First-principles data

amorphous Al2O3 on amorphous InGaZn4O7, added S atom (bonded to 3 O at 1.47 to 1.59 Å; 0.9 Å into the amorphous Al2O3 from the interface) at an O vacancy with added S (charge +6; 0.9 Å into the amorphous Al2O3 from the interface) in a stack by HSE06 ΔSCF (remark: atoms' shifts narrowly missed their lab check; one small model of the interface; includes a wider rearrangement of the stack; an unsure alignment; atoms move off their sites; the passivant doesn't stay bonded at the defect) -> core-level S 2p3/2 binding energy (on a scale that puts the mean O 1s line of the amorphous Al2O3 at 531 eV, calibrated to one measured line of each element) 169.40 eV
clean α-Al2O3(0001), S atom (bonded to C, and to Al of the surface) of intact adsorbed COS, areal coverage of 0.73 per square nanometer by PBEsol ΔSCF on r2SCAN+rVV10 geometries (remark: its lab check passed, but had no case like this) -> S 2p3/2 BE (vs. E_vac of the adsorbate-free surface, one-point calibration to experiment) 168.15 eV